Computed values

Q: What does r2SCAN on HSE06 geometries give for the (N_O–Ge_La) defect complex in A-La2O3 (charge +3, spin 1/2, on the O site with 4 La at a mean 2.39 Å, about C1 symmetry, nucleus: La with 7 O at 2.32 to 2.85 Å and 1 N at 2.86 Å, 2.86 Å from the atom with the most spin)?
A: The atomic spin population (Voronoi partitioning) is 0.004 electrons.

Task: estimate the DD-PBE0 on HSE06 geometries result for the (Si_Hf–Nb_Hf) defect complex in m-HfO2 (charge -2, spin 1/2, about C1 symmetry, nucleus: Hf with 7 O at 2.04 to 2.23 Å, 5.21 Å from the atom with the most spin) (remark: may be spin-contaminated).
Answer: atomic spin population (Voronoi partitioning) -0.009 electrons

Task: estimate the DD-PBE0 on HSE06 geometries result for a Fe_Si center in 3C-SiC (3C polytype, charge 0, spin 2, about C3v symmetry, nucleus: Si with 4 C at 1.88 to 1.89 Å, 3.07 Å from the atom with the most spin, mean of 3 alike) (remark: may be spin-contaminated).
Answer: atomic spin population (Voronoi partitioning) 0.012 electrons

Task: estimate the PBEsol on HSE06 geometries result for N on O's site next to N on O's site in HfZrO4 [Pc] (polar orthorhombic phase, Hf and Zr in alternate (001) planes, charge +1, spin 1/2, on the O site with 1 Hf and 2 Zr at a mean 2.11 Å and the O site with 1 Hf and 2 Zr at a mean 2.11 Å, about C1 symmetry, nucleus: Hf with 6 O at 2.05 to 2.23 Å and 2 N at 2.16 to 2.90 Å, 2.16 Å from the atom with the most spin).
Answer: atomic spin population (Voronoi partitioning) 0.005 electrons

Task: estimate the DD-PBE0 on HSE06 geometries result for the (Ca_Ga–Be_Ga) defect complex in alpha-GaN (charge -1, spin 1/2, about C1 symmetry, nucleus: Ga with 4 N at 1.94 to 1.96 Å, 4.46 Å from the atom with the most spin).
Answer: atomic spin population (Voronoi partitioning) 0.011 electrons

Task: estimate the PBEsol on HSE06 geometries result for the (Mg_Si–C_N) defect complex in beta-Si3N4 [P63/m] (charge 0, spin 1/2, on the N site with 3 Si at a mean 1.73 Å, about C1 symmetry, nucleus: Si with 4 N at 1.71 to 1.89 Å, 2.68 Å from the atom with the most spin).
Answer: atomic spin population (Voronoi partitioning) 0.011 electrons

Task: estimate the DD-PBE0 on HSE06 geometries result for Tc on Ti's site in rutile TiO2 [P42/mnm] (charge -1, spin 1, about D2h symmetry, nucleus: Ti with 6 O at 1.93 to 1.99 Å, 3.58 Å from the atom with the most spin, mean of 4 alike).
Answer: atomic spin population (Voronoi partitioning) 0.024 electrons

Task: estimate the r2SCAN on HSE06 geometries result for the (Se_Si–Au_Si) defect complex in diamond cubic Si (charge +2, spin 1/2, about Cs symmetry, nucleus: Se with 3 Si at 2.43 Å and 1 Au at 2.71 Å, part of the defect, 4.18 Å from the atom with the most spin).
Answer: atomic spin population (Voronoi partitioning) 0.008 electrons